Simulation summary

Formula & Symmetry & System & Functional & Remark & Result \\
\hline
ordered In₀.₅Ga₀.₅P₀.₅As₀.₅ (112̄0) & #160 & 6.2-Å-thick slab & hybrid DFT (HSE06) & - & calculated band gap 1.05 eV \\
RuIr (110) & #123 & 11.4-Å-thick slab & DFT-PBE & - & surface formation energy 3.05 J/m² \\
Ge5Si & Imm2 & (010) surface, 12.1 Å film, hydrogen-capped & DFT-PBE & - & excess energy per unit surface area vs. the bulk and free H₂ molecules 0.355 J/m² \\
InTe & R3m & sheet, 1 layer & PBEsol+D3(BJ) & - & IP 5.51 eV \\
NbN & - & film, in (112̄0) orientation,, ca. 9 Å thick & DFT (LDA) & - & lattice parameter a 2.841 angstrom; b-axis lattice constant 5.059 angstrom; mean nearest-neighbour distance 2.131 angstrom; thickness between the outermost atoms 7.120 angstrom \\
ordered InSe₀.₅S₀.₅ & #186 & isolated sheet, layer count 3 & r2SCAN+D3(BJ) & doubtful & electron affinity (EA) 4.83 eV \\
Ag₂CuSn & #25 & - & DFT-PBE & - & formation energy per atom 0.04 eV/atom \\
ordered Al₀.₇₅In₀.₂₅P₀.₅Sb₀.₅ (010) & #8 & 10.6-Å-thick slab & DFT (r2SCAN) & - & electron affinity (EA) 4.28 eV \\
CdI₂ & - & isolated sheet, in-plane strain ε_xx = ε_yy = +2.25% & DFT-PBE & - & electron affinity (EA) 3.82 eV \\
Pd₂InSb (100) & #31 & 5.9-Å-thick slab & DFT (r2SCAN) & - & work function 4.56 eV \\
TaW₃Si₈ & #65 & - & DFT-PBEsol & - & mean density of states in a window of roughly ±0.4 eV centred on E_F 0.232 states/eV per atom \\
HfGa2-type TiAl₂ & - & - & DFT-PBE & doubtful: it includes the strain energy of another functional's geometry & formation energy per atom -0.44 eV/atom \\
Ir₂ZnSi₂ (0001) & #164 & 16.5-Å-thick slab & DFT-PBEsol & - & calculated band gap 0.00 eV \\
NbWMo & #156 & neutral tungsten-on-niobium antisite defect (W_{Nb}), 27-atom supercell & DFT (r2SCAN) & - & mean radial shift ⟨Δr⟩ of the defect's first neighbours (negative if inward) -0.017 angstrom; greatest distance moved by any host atom 0.022 angstrom \\
ordered WS₀.₅Se₁.₅ & #156 & neutral vacant selenium site (Va_{Se}) (site 1 of 3), 24-atom supercell & PBE+D3(BJ) & - & mean radial shift ⟨Δr⟩ of the defect's first neighbours (negative if inward) -0.076 angstrom; greatest distance moved by any host atom 0.095 angstrom \\
ordered RuGe₀.₅Si₀.₅ & #4 & - & DFT-PBEsol & - & average volume per atom 13.5 Å³ per atom \\